Computed values

According to transition-state theory on HSE06-D3(BJ)//r²SCAN+rVV10, the reaction PH3(g) + H* → PH2* + H2(g) (exchange with a surface group; the two bonds swap partners) at a surface Ge atom on H-covered Ge(111) (1.25 nm² cell) (remark: not checked against measurements) has a base-10 logarithm of the per-site rate (s⁻¹, per free site) of barrier crossing from the gas at 1 Torr and 300 °C of -12.8, a base-10 logarithm of the per-site rate (s⁻¹, per free site) of barrier crossing from the gas at 1 Torr and 400 °C of -10.4, a base-10 logarithm of the per-site rate (s⁻¹, per free site) of barrier crossing from the gas at 1 Torr and 500 °C of -8.6, a log k (base 10, s⁻¹) referenced to the adsorbed state, T = 300 °C of -5.6 and a log k (base 10, s⁻¹) referenced to the adsorbed state, T = 400 °C of -3.1.
According to DFT (r2SCAN), wurtzite AlN co-doped with Be (12.5% of cation sites) and Zr (12.5% of cation sites) (zero pressure, one Al36Be6Zr6N48 SQS, single-domain state) (remark: not checked against measurements; linear only in small strains) has a piezoelectric coefficient e31 of -0.72 C/m², a piezoelectric coefficient e15 of -0.19 C/m² and an e31,f piezoelectric coefficient of a substrate-clamped film of -1.36 C/m².
At the HSE06 on r²SCAN+rVV10 geometries level, a substrate-free Hf0.5Zr0.5O2 film 4 cation layers thick, cut parallel to the (100) plane of the tetragonal P42/nmc crystal (indexing cell: 3.6 × 3.6 × 5.2 Å, cation order: alternating Hf/Zr planes, adsorbates: none) (remark: not checked against measurements; the film left that phase as it relaxed, and what it became depends on the search; the k-mesh can miss a band edge) shows an ionization energy averaged over both surfaces of 6.80 eV, a χ (mean of both faces) of 1.69 eV and a calculated band gap (counting any surface states) of 5.11 eV.
According to rev-vdW-DF2, the Langmuir–Hinshelwood step Al(CH3)3* + MoOCl4* → Al(CH3)3Cl* + MoOCl3* on Mo(110) (remark: this method puts whole depositions too far uphill; a pose with a barely broken bond is lower) has a reaction energy with each species adsorbed separately of 0.14 eV.
At the B2GP-PLYP-D3(BJ)//ωB97X-D3(BJ) level, the gas-phase ion-pair formation e⁻ + SiH2(OEt)2 → SiH2(OEt)⁻ + OEt⁺ (rearranged) + e⁻ (remark: not checked against measurements) shows a 0 K thermochemical limit for the reaction of 10.11 eV.
According to r²SCAN with semicore states, a Zn atom (bonded to 4 O at 1.93 to 2.01 Å) in indium zinc oxide (amorphous, 2 In per 1 Zn) (melt-quench model no. 1, without defects) (remark: such values missed their lab check; a learned potential made the glass; the sign means little, as η is near 1) has a ⁶⁷Zn quadrupolar coupling constant C_Q of -18.9 MHz.
According to DFT (r2SCAN), Mo on Ga's site in zinc-blende GaP [F-43m] (charge -1) has a direction-independent on-site spring constant k of molybdenum of 20.1 eV/Å².
At the scalar-relativistic LDA level, an isolated neutral Ne–W atom pair (lowest-energy state found, with respect to the isolated atoms) (remark: not checked against measurements; lacks spin-orbit coupling, which matters here) shows a potential energy of interaction with the atoms 2.4 Å apart of 0.261 eV, a potential energy of interaction with the atoms 2.6 Å apart of 0.099 eV, a potential energy of interaction with the atoms 2.8 Å apart of 0.020 eV and a potential energy of interaction with the atoms 3 Å apart of -0.016 eV.
According to r²SCAN ΔSCF on r²SCAN+rVV10 geometries, a Se atom (in HSe; bonded to H, and to Al of the surface) of reacted H2Se (split into HSe (on Al) and H (on O)) on clean α-Al2O3(0001) (surface coverage 0.73 nm⁻²) (remark: its lab check passed, but had no case like this; its calibration, in a metal, may not carry over; other products may be lower) has a Se 3d5/2 BE (vs. E_vac of the adsorbate-free surface, one-point calibration to experiment) of 59.43 eV.
At the harmonic transition-state theory on rev-vdW-DF2 level, the reaction SiHCl3* → SiHCl2* + Cl* on Ni-terminated δ-Ni2Si(100) (axes b < a < c) (remark: this method missed its lab check on barriers; it probably has a faster way to split) shows a log10 of the forward rate coefficient in s⁻¹ at 200 °C of 9.6, a log10 of the forward rate coefficient in s⁻¹ at 300 °C of 10.1, a log10 of the forward rate coefficient in s⁻¹ at 400 °C of 10.4, a log10(k_rev/s⁻¹) at 300 °C, per site at unit coverages of 4.5 and a log10 of the fraction of gas-phase collisions with the surface that lead to reaction at 300 °C of 0.0.
According to RPBE, Co solute atom at the [001] symmetric tilt Σ5 (210) grain boundary in face-centred cubic Rh (Γ = 1/0.81 atoms/nm²) (remark: the same calculation in r2SCAN missed its lab check) has a min E_seg vs. substitutional solute in bulk Rh (E_seg < 0: segregation favored) of -0.21 eV.
According to transition-state theory on CCSD(T)//PBE0-D3(BJ), the gas-phase reaction PH2(tBu) → PH3 + Me2C=CH2 (remark: not checked against measurements) has a log10 k∞ (s⁻¹) at 200 °C of -16.5, a log10 k∞ (s⁻¹) at 300 °C of -11.2 and a log10 k∞ (s⁻¹) at 400 °C of -7.4.